Calculated properties

Crystal, Space group, System, Method, Volume [Å³/atom]
BaSrAu3Al4As, "Pmm2, no. 25", 1 + 1 superlattice, PET-OMat-S (machine-learned potential), 22
Ni2Al3, I4/mmm, -, PBEsol, 12
Zr8FeNiCo2, "P42_12, no. 90", 2 + 2 superlattice, PBEsol, 18
CsAuSeS, "Pmc2_1, no. 26", 2 + 2 superlattice, PBEsol, 30
NiSiGe, P4/nmm, 1 + 1 superlattice, SevenNet-0 (machine-learned potential), 15
ZrTiSi, "P4/nmm, no. 129", 1 + 1 superlattice, PBEsol, 17
Ba2H2O2BrCl, "P3m1, no. 156", 2 + 2 superlattice, MACE-MPA-0 (machine-learned potential), 24
CaZnBiH, P3m1, -, r²SCAN, 21